DFT results

ZrTa2Nb3 (space group P4/mmm) by PET-OMAD-S (machine-learned potential) → formation energy per atom 0.04 eV per atom
Ga2GeO5 (space group Pnnm) by r2SCAN → formation energy per atom -2.00 eV per atom
α-C2SiTi3, lutetium substitutional on titanium (6-fold site), 1 in 24 by HSE06 → mean density of states in a window of roughly ±0.4 eV centred on EF 0.250 states/eV per atom
Cl3KMn (space group I4/mcm, tetragonal), bromine substitutional on chlorine (2-fold site), 1 in 24 by PBEsol+DMFT → largest lasting magnetic moment of any d shell in the paramagnetic regime 4.865 μ_B, instantaneous d-shell moment (maximum over sites) 4.878 μ_B
NbPtAu (space group Cmcm), (001) surface, 11.6 Å film by SevenNet-l3i5 (machine-learned potential) → surface energy σ 1.32 J/m^2
W3MoS7Se (space group Pm), Br substituting for S (site 6 of 7), 1 in 28 by HSE06 (remark: doubtful: a missing or small moment may come from starting with too little spin, or none) → computed widest band gap in the vicinity of the Fermi level 1.337 eV, computed energy of the lowest unoccupied state relative to the highest occupied state 0.000 eV
MgLaRhSi2 (space group I-4m2), (100) surface, 10.3 Å film by HISS (remark: doubtful: it includes the strain energy of another functional's geometry) → surface energy σ 1.55 J/m^2
Nb6S8Sn (space group P-3, trigonal), neutral sulfur vacancy (6-fold site), 30-atom cell, from the pure elements by PBEsol → defect formation enthalpy ΔHf 3.30 eV
Cu6Pd5Pt (010) (space group Cmmm, orthorhombic), 18.9 Å film by PBEsol → surface energy σ 1.78 J/m^2
Ga2InSb3 (110) (space group Cmc2_1, orthorhombic), 8.6 Å film by r2SCAN+D4+SOC (remark: doubtful: it includes the strain energy of another functional's geometry) → surface energy σ 0.53 J/m^2
ZrTiNbN3 (space group C2/c), (010) surface, 14.0 Å film by HSE06 → workfunction 2.74 eV
F6Na2Th (11-20) (space group P-31m, trigonal), 8.4 Å film by HSE12+SOC → ionization potential (IP) 8.99 eV
CaZn5Zr4 (110) (space group P4/mmm, tetragonal), 7.1 Å film by r2SCAN+SOC → mean density of states in a window of roughly ±0.2 eV centred on EF 0.927 states/eV per atom
Y3Ge2Si2 (space group C2/m), (001) surface, 20.0 Å film by PBEsol → workfunction 3.09 eV
TaTi2Zn6 (space group P6/mmm, hexagonal), silver substitutional on zinc, 1 in 18 by BEEF-vdW (remark: doubtful: it includes the strain energy of another functional's geometry) → ΔE_sub 0.79 eV
C2TaZr (space group P4/nmm, tetragonal) by HLE17 → mean density of states in a window of roughly ±0.2 eV centred on EF 0.273 states/eV per atom
AlSiTa, (0001) surface slab, about 11 Å thick, with In for the outermost Al by r2SCAN → workfunction 4.22 eV
Ca3Ag2AuPSb2 (space group Amm2) by r2SCAN → Au–neighbour distance averaged over the 12 closest atoms 3.151 Å
GeYZr (space group P4/nmm, tetragonal) by PBEsol → formation energy per atom -0.78 eV per atom
Zn3Ta2NbF18 (space group Immm) by PET-MAD-S 1.6 (machine-learned potential) → atomic volume 16.0 A^3/atom
B33 AlZr, tantalum substitutional on zirconium, 1 in 12 by r2SCAN → mean density of states in a window of roughly ±0.4 eV centred on EF 0.630 states/eV per atom
CaLa4Mg5 (space group P4/mmm, tetragonal) by PBEsol → elastic stiffness constant C33 46.82 GPa, elastic stiffness constant C44 34.76 GPa, VRH Poisson's ratio 0.245
Al7La4NiPd6Pt2 (space group P-42m, tetragonal), far pair by r2SCAN (remark: doubtful) → defect–defect interaction energy (negative if attractive) -0.134 eV
Sc2SbS (space group R3m), (11-20) surface, 9.3 Å film by r2SCAN+SOC → mean density of states in a window of roughly ±0.2 eV centred on EF 0.327 states/eV per atom
InOSr3 (space group Pmma, orthorhombic), neutral indium vacancy, 30-atom cell, from the pure elements by r2SCAN → defect formation enthalpy ΔHf 1.41 eV
Sn3ZnO4 (space group Pm) by DD-RSH-CAM → computed band gap Eg 1.50 eV
In2Al6AsSb7 (space group P3m1), neutral Sb vacancy (site 5 of 7), 48-atom cell by r2SCAN+D3(BJ)-ATM (remark: doubtful) → net μ_spin per cell 1 μ_B, largest single-site spin moment (m_max) 0.143 μ_B
Y3NiIn2Ga3 (space group P-62m) by HISS → mean density of states in a window of roughly ±0.2 eV centred on EF 0.291 states/eV per atom
Na2ZrCl6 (space group R-3), sheet, 2 layers by HSE06+D3(BJ) → ionization potential (IP) 9.07 eV
Ga2Pt4Sr (space group P4_2/mnm, tetragonal), neutral strontium vacancy, 28-atom cell by PBEsol → mean density of states in a window of roughly ±0.4 eV centred on EF 0.369 states/eV per atom
AuGe2Zr2 (100) (space group P4/mbm, tetragonal), 13.6 Å film by LDA → surface energy σ 1.87 J/m^2
Ga6Pu (space group P4/nbm, tetragonal) by HSE06 (remark: not the ground state) → mean density of states in a window of roughly ±0.4 eV centred on EF 0.201 states/eV per atom, spin polarization near the Fermi level 13.05 %, largest single-site spin moment (m_max) 4.853 μ_B